| Crystal | System | Method | Remark | Hirshfeld moment of Hf [μB] | Net spin moment [μB] |
|---|---|---|---|---|---|
| one Hf atom on a substrate-free 1T-HfS₂ single layer with an isolated S vacancy in the upper atomic plane of S | at the saddle point for penetration through the sheet | r2SCAN+rVV10 | the spin state depends on the k-mesh | 0.03 | 0 |
| one Hf atom on unsupported perfect graphene | as adsorbed | r2SCAN+rVV10 | the spin state depends on the k-mesh | 0.82 | 2 |